First-principles data

Formula  Case  Method  Remark  Energy relative to 0.75 perovskite SrHfO3 + 0.25 perovskite CaHfO3 [meV per formula unit]
perovskite SrHfO3 with 2 Ca for Sr in 8 formula units  one quasi-random cell, stress-free  PBEsol  not checked against measurements  35.4